First-principles data

1. rhombohedral barium titanate, interstitial Zn: DFT-HSE06 distance from the Zn atom to its nearest neighbour, O (charge +2) 1.96 Å, distance from the Zn atom to its nearest neighbour, O (charge +1) 1.95 Å